First-principles data

| compound | symmetry | system | functional | calculated minimum direct energy gap [eV] |
|---|---|---|---|---|
| rhombohedral ZrSiC2 (11-20) | R3m | 9.9 Å thin film | hybrid DFT (HSE06) | 1.595 |